Simulation summary

GaHg3La4 (#166) | optB88-vdW | density of states within about 0.2 eV of the Fermi level 1.410 states/eV per atom
PdAuY2 (#225), with the lattice vectors of Y2RhPd | vdW-DF3-opt2 | density of states within about 0.2 eV of the Fermi level 0.716 states/eV per atom | mean Fermi velocity 5.130 10⁵ m/s
PtTi3N (#221) | OFR2 | density of states within about 0.2 eV of the Fermi level 0.628 states/eV per atom
VTa2B4 (#71) | r²SCAN+SOC | density of states within about 0.2 eV of the Fermi level 0.339 states/eV per atom